Within PBEsol, FeN2V [P-4m2, No. 115] is found to have a length of lattice vector a of 3.056 angstrom, a lattice parameter c of 4.208 angstrom, a volumetric mass density of 5.696 g/cm3, an average nearest-neighbour interatomic distance of 1.845 angstrom, a min. N–1NN distance of 1.834 angstrom and a longest N–neighbour distance in the first coordination sphere of 1.877 angstrom.